Calculated properties

- CaMgTe2 (R-3m): r²SCAN and r²SCAN+rVV10 static relative permittivity 15
- Ba4La2Cu6O13 (Fmmm): r²SCAN and HSE06 static relative permittivity 16
- RbY(SeO3)2 (Pnma): r2SCAN static relative permittivity 8
- Sr2Cr3O8 (P-1): r²SCAN+U and HSE06 static relative permittivity 15
- W2SeS3 (Pm): r²SCAN and r²SCAN+rVV10 static relative permittivity 11
- Ba3AlS4Cl (Pnma): r²SCAN and r²SCAN+rVV10 static relative permittivity 12
- FeInF6 (P-31c): r²SCAN+U and HSE06 static relative permittivity 7
- titanite (calcium titanosilicate) (C2/c): r2SCAN static relative permittivity 74 [experimental value: CaTiSiO5 (P21/c): static permittivity 45 (298 K, at 1 MHz)]
- Mg2TeSe (R3m): r²SCAN and r²SCAN+rVV10 static relative permittivity 7
- Ba2PO3N (Pnma): r2SCAN static relative permittivity 15
- neptunium(III) chloride (NpCl3) (P63/m): r²SCAN+rVV10 and HSE06 static relative permittivity 9
- BiTa7O19 (P6322): r2SCAN static relative permittivity 55